Simulation summary

a rearranged form of hydroxylated tetragonal SrTiO3(001), SrO-ended, with OH that bridge two Sr and lattice OH, after adsorbing 0.8 HCl per nm², 1.21 nm² cell; r2SCAN+rVV10 (remark: a rebuilt layer, which a real surface needn't reach); avg. Bader partial charge, added H on 1 O: 0.64 e; mean H-O bond distance for added H coordinated to 1 O: 1.001 angstrom
initially bare hexagonal La2O3(0001) after adsorption of 0.8 HF per nm², surface unit cell of 1.20 nm²; r2SCAN+rVV10 (remark: a rebuilt layer, which a real surface needn't reach); avg. Bader partial charge, added F on 3 La: -0.84 e; mean F-La bond distance for added F coordinated to 3 La: 2.531 angstrom
N-covered Ge(100) at 12.5 N atoms/nm², starting from the clean p(2×2) buckled-dimer surface, surface unit cell of 1.28 nm²; r2SCAN+rVV10 (remark: a rebuilt layer, which a real surface needn't reach); ⟨Q_Bader⟩ for added N bound to 3 Ge, the highest of which is more than 0.6 Å above it: -1.58 e; ⟨d(N–Ge)⟩ for added N with 3-fold Ge coordination and at least one bonded Ge more than 0.6 Å above it: 1.879 angstrom
rhodium (100) surface, bare before adsorption, with 0.9 × 10¹⁴ Br atoms/cm² adsorbed, surface unit cell of 1.15 nm²; r2SCAN+rVV10 (remark: its electronic state is in doubt); avg. Bader partial charge, added Br on 4 Rh: -0.30 e; mean Br-Rh bond distance for added Br coordinated to 4 Rh: 2.606 angstrom
H-terminated 4H-SiC(000-1) (one H per top C atom) after adsorption of 3.1 HF per nm², surface unit cell of 0.98 nm²; r2SCAN+rVV10 (remark: a rebuilt layer, which a real surface needn't reach; on the hexagonally stacked one of this polytype's two terraces); avg. Bader partial charge, added H on 1 C: -0.02 e; mean H-C bond distance for added H coordinated to 1 C: 1.081 angstrom
HCl-modified AlN(0001) (8.0 HCl adsorbed per nm², top Al initially 75% OH-capped and 25% H2O-capped), surface unit cell of 1.00 nm²; r2SCAN+rVV10 (remark: a rebuilt layer, which a real surface needn't reach; the polar slab has an unscreened field; the starting surface has a lower form); avg. Bader partial charge, added H on 1 N: 0.39 e; mean H-N bond distance for added H coordinated to 1 N: 1.024 angstrom